1. Al3 B2 In1 P6 (space group Cm): PBE+D3(BJ) (remark: doubtful: it includes the strain energy of another functional's geometry) heat of formation -0.27 eV atom⁻¹
2. rhombohedral BiFeO3 (space group R3c), manganese-on-iron substitution (Mn_Fe), 1/6 substitution: revPBE (remark: doubtful: it includes the strain energy of another functional's geometry) substitutional energy -0.81 eV